Task: estimate the Stillinger-Weber (force field) result for zinc-blende CdS ((111) biaxial strain, ε = -1%).
Answer: energy relative to the unstrained cell 2.185 meV/atom and mean in-plane stress, positive in tension -1.429 GPa

Q: What does SCAN give for rhombohedral HgBaO₂ (space group R3̄m) ((0001) biaxial strain, ε∥ = -1.5%, ε⊥ = 0)?
A: The energy relative to the unstrained cell is 3.596 meV/atom and the mean in-plane stress, positive in tension is -1.513 GPa.

Task: estimate the DFT (PBEsol) result for orthorhombic HgCd₂S₃ (space group Imm2).
Answer: volume 25.0 Å³ per atom

Q: What does DFT (LDA) give for cubic PbZnY (space group F4̄3m)?
A: The lowest optical phonon at the zone centre (negative if imaginary) is 123.3 cm⁻¹.